Calculated properties

HSE06-D3(BJ)//r2SCAN+rVV10 run on clean, unfunctionalized surface of amorphous Al2O3, reaction [C6H6N]* + Ru(tmm)(CO)3 → [C6H6N]Ru(tmm)(CO)2* + CO (Ru(tmm)(CO)3 = tricarbonyl(trimethylenemethane)ruthenium) at a full inhibitor layer of aniline (bound by aniline → C6H6N* + H*; 2.7 per nm²), lateral cell area: 1.11 nm² (remark: not checked against measurements; one patch of a glass that a learned potential made) finished: reaction energy with the products still adsorbed, referenced to the separated reactants = 0.46 eV, reaction energy from the separated reactants to the separated products = 0.62 eV
r2SCAN+rVV10 run on a-HfO2 (6.7 OH/nm²), reaction [C4H9S]* + ZnEt2 → Et* + [C4H9S]ZnEt (ZnEt2 = diethylzinc) at a full inhibitor layer of butanethiol (bound by BuSH + OH* → C4H9S* + H2O; 3.3 per nm²), lateral cell area: 1.19 nm² (remark: not checked against measurements; in the adsorbed product the ligand only bridges to the surface; one patch of a glass that a learned potential made) finished: reaction energy with the products still adsorbed, referenced to the separated reactants = -0.28 eV
RPBE//r2SCAN+rVV10 run on disordered RuO2 on Ru(0001) with an OH density of 3.8 nm⁻² (ruthenium native-oxide model), reaction AlMe3 → AlMe2* + Me* (AlMe3 = trimethylaluminium), lateral cell area: 1.57 nm² (remark: not checked against measurements; its electronic state is in doubt; one patch of a glass that a learned potential made) finished: reaction energy with the products still adsorbed, referenced to the separated reactants = -0.41 eV
rev-vdW-DF2//r2SCAN+rVV10 run on hydroxylated rutile SnO2(110) surface, terminal OH density 4.7 nm⁻² and bridging OH density 4.7 nm⁻², reaction C3H9OSi* + H* → C3H10OSi at a full inhibitor layer of (dimethylamino)trimethylsilane (bound by SiMe3(NMe2) + H* → SiC3H9* + C2H7N; 2.3 per nm²), lateral cell area: 1.29 nm² (remark: r2SCAN+rVV10 missed its lab check on layers' densities and losses; sensitive to the slab's thickness) finished: reaction energy ΔE, products in the adsorbed state = 0.28 eV, ΔE_rxn (separated products) = 2.20 eV, product desorption energy = 1.92 eV
r2SCAN+rVV10 run on bare Ru(0001), reaction [C3H3N2]* + HfCl4 → Cl* + [C3H3N2]HfCl3* at a full inhibitor layer of imidazole (bound by imidazole → C3H3N2* + ½ H2; 4.4 per nm²), 1.57 nm² cell (remark: not checked against measurements) finished: reaction energy with the products still adsorbed, referenced to the separated reactants = -1.48 eV
r2SCAN+rVV10 run on Si(100)-(2×1) with Cl-Si-Si-Cl surface dimers (one Cl per dimer atom), reaction MoOCl4 → MoOCl4 (which only trades Cl with the surface, and is left with no bond to it), lateral cell area: 1.18 nm² (remark: not checked against measurements; a product has no bond to the surface, and might desorb) finished: reaction energy with the products still adsorbed, referenced to the separated reactants = -0.31 eV
rev-vdW-DF2//r2SCAN+rVV10 run on clean copper (111) surface, reaction HfCl4 → HfCl3* + Cl* at a full inhibitor layer of CF3C2H4SH (bound by CF3C2H4SH → C3H4SF3* + ½ H2; 6.1 per nm²), lateral cell area: 1.48 nm² (remark: not checked against measurements; a surface atom is drawn up, over an unknown barrier) finished: reaction energy with the products still adsorbed, referenced to the separated reactants = 2.75 eV
optB88-vdW//r2SCAN+rVV10 run on clean TiN(100), reaction C2H5S* → C2H5* + S* at a full inhibitor layer of diethyl disulfide (bound by Et2S2 → 2 C2H5S*; 2.8 per nm²), lateral cell area: 1.78 nm² (remark: r2SCAN+rVV10 missed its lab check on layers' densities and losses; the products may lie far above their lowest places) finished: reaction energy ΔE, products in the adsorbed state = 1.41 eV
r2SCAN+rVV10 run on bare cubic TaN(100), distorted, reaction Ru(chd)(CO)3 → C9H7O3Ru* + H* (by C-H scission, on the surface's metal atoms; Ru(chd)(CO)3 = tricarbonyl(1,3-cyclohexadiene)ruthenium), lateral cell area: 1.54 nm² (remark: not checked against measurements; a structure isn't fully relaxed; its electronic state is in doubt; other bonds change too; the ideal slab's distortion is peculiar to this cell) finished: reaction energy with the products still adsorbed, referenced to the separated reactants = -3.02 eV
ωB97M-V//r2SCAN+rVV10 run on Si0.5Ge0.5(100)-(2×1):Cl (1 Cl per dimer atom), reaction Cl* + SiH3Cl → H* + SiH2Cl2, lateral cell area: 1.22 nm² (remark: not checked against measurements; one random arrangement of the alloy) finished: reaction energy with the products still adsorbed, referenced to the separated reactants = -0.29 eV, reaction energy from the separated reactants to the separated products = -0.11 eV, product desorption energy = 0.18 eV
rev-vdW-DF2//r2SCAN+rVV10 run on hydroxylated wurtzite ZnO(0001), with 5.6 bridging OH per nm², reaction MoF6 → MoF5* + F*, 1.08 nm² cell (remark: not checked against measurements; other bonds change too; the polar slab has an unscreened field) finished: reaction energy with the products still adsorbed, referenced to the separated reactants = -3.03 eV
rev-vdW-DF2//r2SCAN+rVV10 run on Mo(110) surface covered by half a monolayer of oxygen on triply coordinated sites in a (2×1) pattern, reaction [C4H9S]* + Ru(EtCp)2 → EtCp* + [C4H9S]Ru(EtCp) (Ru(EtCp)2 = bis(ethylcyclopentadienyl)ruthenium) at a full inhibitor layer of butanethiol (bound by BuSH → C4H9S* + ½ H2; 5.0 per nm²), lateral cell area: 1.82 nm² (remark: not checked against measurements; a product has no bond to the surface, and might desorb) finished: reaction energy from the separated reactants to the separated products = 3.44 eV
ωB97M-V//r2SCAN+rVV10 run on a-SiO2 (4.1 OH/nm²), reaction O-H* + Hf(NMe2)4 → O-Hf(NMe2)3* + HNMe2 (Hf(NMe2)4 = tetrakis(dimethylamido)hafnium) at a full inhibitor layer of (dimethylamino)dimethyl(octyl)silane (bound by SiMe2(nOct)(NMe2) + H* → SiC10H23* + C2H7N; 2.8 per nm²), lateral cell area: 1.45 nm² (remark: not checked against measurements; one patch of a glass that a learned potential made; the slab has a lower form) finished: reaction energy with the products still adsorbed, referenced to the separated reactants = 1.15 eV
HSE06-D3(BJ)//r2SCAN+rVV10 run on AlN(0001), with NH2 on three in four of the top Al atoms and NH3 on the rest, reaction N-H* + MoO2Br2 → N-MoO2Br* + HBr, 1.00 nm² cell (remark: not checked against measurements; the polar slab has an unscreened field) finished: ΔE, separated reactants → separated products, annealed surface = -0.52 eV
rev-vdW-DF2//r2SCAN+rVV10 run on clean tungsten (110) surface, reaction MoF6 → MoF5* + F* at a full inhibitor layer of ethanol (bound by EtOH → C2H5O* + ½ H2; 6.7 per nm²), less one molecule per cell,, lateral cell area: 1.48 nm² (remark: not checked against measurements; the inhibitors move aside, over an unknown barrier; the reference layer relaxed to a lower form) finished: reaction energy with the products still adsorbed, referenced to the separated reactants = -1.65 eV
rev-vdW-DF2//r2SCAN+rVV10 run on clean Ge(100)-p(2×2) with buckled dimers, reaction Ge2H6 → GeH3* + GeH3*, lateral cell area: 1.28 nm² (remark: not checked against measurements) finished: reaction energy with the products still adsorbed, referenced to the separated reactants = -1.62 eV
ωB97M-V//r2SCAN+rVV10 run on a-Si3N4 with 4.3 NH2/nm² and 4.3 NH/nm², reaction N-H* + Ir(acac)3 → N-Ir(acac)2* + Hacac (Ir(acac)3 = tris(acetylacetonato)iridium), lateral cell area: 2.33 nm² (remark: not checked against measurements; its edge-sharing tetrahedra may be unusually reactive; one patch of a glass that a learned potential made; the slab has a lower form) finished: reaction energy with the products still adsorbed, referenced to the separated reactants = -0.36 eV, reaction energy from the separated reactants to the separated products = 1.13 eV, product desorption energy = 1.50 eV
rev-vdW-DF2//r2SCAN+rVV10 run on a-MoO3 with 4.1 OH/nm² (Mo native oxide model), reaction O-H* + Ru(cymene)(chd) → O-Ru(chd)(cymene·H)* (Ru(cymene)(chd) = (1,3-cyclohexadiene)(p-cymene)ruthenium), lateral cell area: 1.46 nm² (remark: not checked against measurements; a structure isn't fully relaxed; one patch of a glass that a learned potential made) finished: adsorbed-product state energy with respect to the isolated reactants (with annealing of the surface) = -0.77 eV
ωB97M-V//r2SCAN+rVV10 run on amorphous WO3 with 4.1 OH per nm² (a model of tungsten's native oxide), reaction O-H* + HfCl4 → O-HfCl3* + HCl at a full inhibitor layer of trimethoxy(propyl)silane (bound by Si(nPr)(OMe)3 + H* → SiC5H13O2* + CH4O; 2.0 per nm²), less one molecule per cell,, 1.46 nm² cell (remark: not checked against measurements; one patch of a glass that a learned potential made; other bonds change too) finished: reaction energy with the products still adsorbed, referenced to the separated reactants = -0.76 eV, reaction energy from the separated reactants to the separated products = -0.49 eV